Simulation summary

We ran HSE06 ΔSCF on an O atom (bonded to 3 Al at 1.73 to 2.01 Å; 1.4 Å from the defect's centre; 2.3 Å into the amorphous Al2O3 from the interface) at an O vacancy with added 2 H (charge +2; 1.4 Å into the amorphous Al2O3 from the interface) in a stack of amorphous Al<sub>2</sub>O<sub>3</sub> on an amorphous InGaZn<sub>4</sub>O<sub>7</sub> substrate (remark: atoms' shifts narrowly missed their lab check; one small model of the interface; includes a wider rearrangement of the stack) and found that its O 1s chemical shift from the average binding energy in the bulk-like region of the amorphous Al<sub>2</sub>O<sub>3</sub> in the absence of the defect is 0.62 eV.

When an O atom (neighbours Ga at 1.97 Å (which has 5 O), In at 2.15 Å (6 O), Zn at 2.16 Å (4 O), Ga at 2.27 Å (5 O); 2.45 Å from the defect) at an O vacancy with one H 3.5 Å away (charge -1; as H on metal; the missing O was bonded to 1 Ga and 3 Zn; the metals nearest to the vacant site are Zn at 1.5 Å, Ga at 1.7 Å, Zn at 2.0 Å, In at 3.3 Å and Ga at 3.5 Å) in In-Ga-Zn oxide (amorphous, 3:2:1 metal atomic ratio) is calculated with r²SCAN ΔSCF (remark: not checked against measurements; a learned potential made the glass; metals trap two of the electrons, and in HSE06 such forms are almost never as stable as charge +1; without the cell's charged background, about 0.2 eV higher per unit of positive charge), the E<sub>B</sub>(O 1s) − ⟨E<sub>B</sub>(O 1s, defect-free film)⟩ is -0.01 eV.

We ran HSE06 ΔSCF on r²SCAN geometries on aluminum-site carbon paired with aluminum-site lanthanum in alpha-aluminium oxide (charge -1, atom: O with 3 Al at 1.77 to 1.86 Å and 1 La at 3.01 Å, 2.5 Å from the defect) (remark: such values missed their lab check) and found that its O 1s core-level shift (CLS) referenced to the ideal bulk crystal is -1.84 eV.

When an O atom (neighbours Zn at 1.92 Å (which has 4 O), Zn at 1.96 Å (3 O), In at 2.12 Å (5 O), Zn at 2.27 Å (3 O); 2.71 Å from the defect) at interstitial H (charge -1; as H on metal; nearest metals Zn at 1.6 Å, Zn at 1.7 Å, In at 3.0 Å, Zn at 3.0 Å and In at 3.1 Å) in amorphous In-Zn oxide (In:Zn = 1:3) is calculated with r²SCAN ΔSCF (remark: not checked against measurements; a learned potential made the glass; the structure isn't a minimum in HSE06; usually not the lowest form at this charge; without the cell's charged background, about 0.2 eV higher per unit of positive charge), the E<sub>B</sub>(O 1s) − ⟨E<sub>B</sub>(O 1s, defect-free film)⟩ is -0.33 eV.

We ran r²SCAN ΔSCF on a hydroxyl's O at interstitial H (charge +1) in In-Ga-Zn oxide (amorphous, 4:1:1 metal atomic ratio) (remark: a learned potential made the glass; without the cell's charged background, about 0.2 eV higher per unit of positive charge; some sites aren't minima in HSE06; some sites include a lasting rearrangement of the glass) and found that its O 1s XPS binding-energy shift from the element's average in the defect-free film (mean over the 11 sites 3-fold coordinated by In) is 1.65 eV.

When an O atom (bonded to 1 Si at 1.65 Å, 1 Hf at 2.08 Å and 1 Zr at 2.31 Å; 3.2 Å from the defect's centre; 0.9 Å into the orthorhombic Hf0.5Zr0.5O2 from the interface) at an O vacancy (charge +2; 1.9 Å into the amorphous SiO2 from the interface) in a stack of orthorhombic Hf<sub>0.5</sub>Zr<sub>0.5</sub>O<sub>2</sub>(100) film on an amorphous SiO<sub>2</sub> substrate is calculated with r²SCAN ΔSCF on HSE06 geometries (remark: atoms' shifts narrowly missed their lab check; one small model of the interface; the alloy is an ordered stand-in; includes a wider rearrangement of the stack; atoms move off their sites; the defect has rebonded away from its first site), the O 1s core-level shift from the average line within undefected orthorhombic-phase Hf<sub>0.5</sub>Zr<sub>0.5</sub>O<sub>2</sub> is 1.52 eV.

When an O atom (of a hydroxyl; neighbours Ga at 2.04 Å (which has 5 O), Zn at 2.08 Å (4 O); H at 0.979 Å; 0.98 Å from the defect) at interstitial H (charge +1; as a hydroxyl; nearest metals Ga at 2.4 Å, Zn at 2.5 Å, Zn at 2.6 Å, Zn at 2.8 Å and Ga at 2.9 Å) in amorphous GaZnO_x (Ga/Zn = 1/2) is calculated with LAK ΔSCF on r²SCAN geometries (remark: a learned potential made the glass; includes a lasting rearrangement of the glass; without the cell's charged background, about 0.2 eV higher per unit of positive charge), the E<sub>B</sub>(O 1s) − ⟨E<sub>B</sub>(O 1s, defect-free film)⟩ is 1.12 eV.

When lanthanum-site germanium paired with lanthanum-site silicon in hexagonal lanthanum(III) oxide (charge 0, atom: O with 1 Si at 1.64 Å and 3 La at 2.53 to 3.26 Å, 1.6 Å from the defect) is calculated with HSE06 ΔSCF on r²SCAN geometries (remark: such values missed their lab check), the O 1s BE shift referenced to the same crystallographic site in the pristine host is 0.81 eV and the O 1s core-level shift with respect to the site-averaged pristine bulk value is 0.94 eV.

When gallium-site beryllium paired with an oxygen vacancy in monoclinic gallia (charge -1, on the O site with 3 Ga at 1.84 to 1.94 Å and the Ga site with 6 O at 1.94 to 2.07 Å, atom: O with 1 Be at 1.61 Å and 3 Ga at 1.88 to 2.14 Å, 1.6 Å from the defect) is calculated with PBEsol ΔSCF on r²SCAN geometries (remark: such values missed their lab check), the O 1s BE shift referenced to the same crystallographic site in the pristine host is -0.21 eV and the O 1s core-level shift with respect to the site-averaged pristine bulk value is -0.10 eV.

We ran HSE06 ΔSCF on r²SCAN geometries on an O atom (of a hydroxyl; neighbours In at 2.10 Å (which has 5 O), In at 2.23 Å (5 O), In at 2.36 Å (6 O); H at 1.018 Å; 1.02 Å from the defect) at an O vacancy holding two H (charge +2; as one H on metal and a hydroxyl; the missing O was bonded to 2 In and 1 Zn; nearest metals Zn at 1.9 Å, In at 2.3 Å, In at 2.5 Å, Zn at 2.7 Å and In at 3.4 Å) in amorphous In-Zn oxide (In:Zn = 5:1) (remark: a learned potential made the glass; without the cell's charged background, about 0.2 eV higher per unit of positive charge) and found that its E<sub>B</sub>(O 1s) − ⟨E<sub>B</sub>(O 1s, defect-free film)⟩ is 1.24 eV.

When an O atom (bonded to 2 Al at 1.74 Å and 1 In at 2.17 Å; 3.9 Å from the defect's centre; 1.3 Å into the amorphous Al2O3 from the interface) at a Ga dangling bond (backed by two As and one O) with added Cl (charge 0; 0.1 Å into the In0.5Ga0.5As from the interface) in a stack of Al<sub>2</sub>O<sub>3</sub> on the cation-terminated (001) face of In<sub>0.5</sub>Ga<sub>0.5</sub>As is calculated with HSE06 ΔSCF (remark: atoms' shifts narrowly missed their lab check; one small model of the interface; the alloy is an ordered stand-in), the O 1s chemical shift from the average binding energy in the bulk-like region of the amorphous Al<sub>2</sub>O<sub>3</sub> in the absence of the defect is -0.72 eV.

When an O atom (bonded to N, and to Hf of the surface) of intact adsorbed Co(CO)3(NO) on hydroxylated m-HfO<sub>2</sub>(-111) with terminal and bridging OH coverages of 2.3 and 2.3 nm⁻² (θ = 0.76 nm⁻²) is calculated with r²SCAN ΔSCF on r²SCAN+rVV10 geometries (remark: not checked against measurements; a bond of the surface opens), the ΔBE(O 1s) vs. O bonded to N in Co(CO)<sub>3</sub>(NO)(g) is -2.37 eV, the O 1s binding-energy shift excluding final-state relaxation, relative to O bound to N in gaseous Co(CO)<sub>3</sub>(NO) is -1.07 eV and the final-state effect on the O 1s core-electron binding energy shift from O bonded to N in gaseous Co(CO)<sub>3</sub>(NO) is -1.30 eV.

When an O atom (of a hydroxyl; neighbours Ga at 2.02 Å (which has 5 O), Ga at 2.15 Å (5 O), In at 2.32 Å (6 O); H at 0.991 Å; 0.99 Å from the defect) at interstitial H (charge +1; as a hydroxyl; nearest metals Ga at 2.5 Å, Ga at 2.6 Å, In at 2.8 Å, Ga at 2.8 Å and Ga at 2.8 Å) in amorphous InGaO_x (In/Ga = 1/5) is calculated with r²SCAN ΔSCF (remark: a learned potential made the glass; includes a lasting rearrangement of the glass; without the cell's charged background, about 0.2 eV higher per unit of positive charge), the E<sub>B</sub>(O 1s) − ⟨E<sub>B</sub>(O 1s, defect-free film)⟩ is 1.31 eV.

We ran r²SCAN ΔSCF on r²SCAN+rVV10 geometries on an O atom (bonded to N of the surface; accepting an H bond from O) of reacted O3 (split into O2 (on Si) and H2NO (with NH2 from the slab, with no bond to the surface)) on amorphous Si<sub>2</sub>N<sub>2</sub>O terminated with 1.7 NH<sub>2</sub>, 3.4 OH and 3.4 NH per nm² (θ = 0.85 nm⁻²) (remark: not checked against measurements; one small patch, and a learned potential made the glass; the surface is metastable, as it has a lower form; other products may be lower; less sure, as electrons probably drifted into a level that the hole pulls down) and found that its O 1s BE shift (reference: O attached to O in O<sub>3</sub> vapor) is -3.29 eV and its final-state contribution to the O 1s core-level shift relative to O bonded to O in gas-phase O<sub>3</sub> is -2.26 eV.

When an O atom (neighbours Ga at 1.83 Å (which has 4 O), In at 2.10 Å (5 O), In at 2.16 Å (5 O)) in In-Ga-Zn oxide (amorphous, 1:2:1 metal atomic ratio) (melt-quench model no. 7, without defects) is calculated with r²SCAN ΔSCF (remark: not checked against measurements; a learned potential made the glass), the E<sub>B</sub>(O 1s) − ⟨E<sub>B</sub>(O 1s, defect-free film)⟩ is -0.20 eV.

When an O atom (bonded to 2 Si of the surface) of adsorbed atomic O on bare Si<sub>0.5</sub>Ge<sub>0.5</sub>(100) slab with surface dimers buckled in a p(2 × 2) pattern (θ = 0.82 nm⁻²) is calculated with PBEsol ΔSCF on r²SCAN+rVV10 geometries (remark: not checked against measurements; one random arrangement of the alloy; a bond of the surface opens), the XPS chemical shift of O 1s vs. O bonded to 2 H in H<sub>2</sub>O(g) is -3.81 eV.